v2-sregTM predicts that the (110) surface of Ni5As in C2/m (12.2 Å film) has a density of states within about 0.2 eV of the Fermi level of 1.390 states/eV per atom.
r2SCAN+SOC gives a (001)-oriented surface of BaCaSb in P4/nmm (17.6 Å thick layer) a density of states within about 0.2 eV of the Fermi level of 1.634 states/eV per atom.
DFT (PBEsol) gives the (110) surface of YAuAgAl in F-43m (9.5 Å film) a density of states within about 0.2 eV of the Fermi level of 0.524 states/eV per atom.
DFT (PBEsol) predicts that the (101) surface of ZrCr2Al4 in I4/mmm (11.8 Å film) has a density of states within about 0.2 eV of the Fermi level of 0.697 states/eV per atom.
hybrid DFT (HSE06) predicts that VCr5 in Cmmm has a density of states within about 0.2 eV of the Fermi level of 0.406 states/eV per atom.
DFT (LDA) gives a sheet of VSn3SSe7 in Pm (2 layers) a density of states within about 0.2 eV of the Fermi level of 0.330 states/eV per atom, a spin polarisation near the Fermi level of 65.23 % and a largest spin moment on one atom of 1.027 μB.
mTASK predicts that ScCoPtGa in F-43m has a density of states within about 0.2 eV of the Fermi level of 0.272 states/eV per atom, a mean Fermi velocity of 6.472 10⁵ m/s, a spin polarisation near the Fermi level of 37.28 % and a largest spin moment on one atom of 1.620 μB.
hybrid DFT (HSE06) predicts that a (11-20)-oriented surface of TiTaCN in R3m (4.6 Å thick layer) has a density of states within about 0.2 eV of the Fermi level of 0.258 states/eV per atom.
DFT (LDA) predicts that Nb2CSb in R-3m has a density of states within about 0.2 eV of the Fermi level of 0.703 states/eV per atom and a mean Fermi velocity of 4.084 10⁵ m/s.
DFT (PBEsol) gives the (100) surface of Y8RuCu2 in C2/m (8.1 Å film) a density of states within about 0.2 eV of the Fermi level of 1.101 states/eV per atom.
DFT (PBEsol) gives the (110) surface of MgY2Sc in P4mm (14.9 Å film) a density of states within about 0.2 eV of the Fermi level of 1.574 states/eV per atom.
HISS predicts that Pd5Ag in P4/mmm has a density of states within about 0.2 eV of the Fermi level of 0.921 states/eV per atom.
DFT (PBEsol) predicts that a (11-20)-oriented surface of Co3Cu2Al2 in R3m (5.2 Å thick layer) has a density of states within about 0.2 eV of the Fermi level of 0.848 states/eV per atom, a spin polarisation near the Fermi level of -49.53 % and a largest spin moment on one atom of 1.844 μB.
DFT (PBEsol) gives ScHfCo2 in P4/mmm a density of states within about 0.2 eV of the Fermi level of 0.564 states/eV per atom, a mean Fermi velocity of 4.109 10⁵ m/s, a spin polarisation near the Fermi level of 15.08 %, a shear modulus (Hill average) of 68.72 GPa, a Young's modulus (Hill average) of 177.2 GPa and an elastic constant C11 of 251.5 GPa.
DFT (r2SCAN) gives a (010)-oriented surface of ScTiGe4 in Amm2 (3.7 Å thick layer) a density of states within about 0.2 eV of the Fermi level of 0.434 states/eV per atom.
DFT (PBEsol) gives a (10-10)-oriented surface of Nb6CN2 in P-31m (18.4 Å thick layer) a density of states within about 0.2 eV of the Fermi level of 0.562 states/eV per atom.
hybrid DFT (HSE06) predicts that a (100)-oriented surface of Fe7Si in I4/mmm (5.9 Å thick layer) has a density of states within about 0.2 eV of the Fermi level of 0.378 states/eV per atom, a spin polarisation near the Fermi level of -26.48 % and a largest spin moment on one atom of 3.104 μB.
hybrid DFT (HSE06) predicts that a (11-20)-oriented surface of MnCo3 in P-6m2 (3.7 Å thick layer) has a density of states within about 0.2 eV of the Fermi level of 0.207 states/eV per atom and a spin polarisation near the Fermi level of 24.49 %.
DFT (PBEsol) predicts that a (100)-oriented surface of CaPd2Sn in Pna21 (3.7 Å thick layer) has a density of states within about 0.2 eV of the Fermi level of 0.576 states/eV per atom.
MS-B86bl predicts that a (10-10)-oriented surface of Mg4Au3As in R-3m (6.7 Å thick layer) (remark: doubtful) has a density of states within about 0.2 eV of the Fermi level of 0.273 states/eV per atom.
BEEF-vdW gives Ti2Cu3Al in Cmmm a density of states within about 0.2 eV of the Fermi level of 0.715 states/eV per atom, a spin polarisation near the Fermi level of 4.10 % and a largest spin moment on one atom of 0.515 μB.
DFT (PBEsol) gives a (110)-oriented surface of Ba3Cu2Si4 in C2/m (7.7 Å thick layer) a density of states within about 0.2 eV of the Fermi level of 0.663 states/eV per atom.
HSE12s predicts that SrPdNiGa5 in Imm2 has a density of states within about 0.2 eV of the Fermi level of 0.237 states/eV per atom.
DFT (r2SCAN) gives FeCoSn4 in I422 a density of states within about 0.2 eV of the Fermi level of 0.502 states/eV per atom, a spin polarisation near the Fermi level of -15.71 % and a largest spin moment on one atom of 2.519 μB.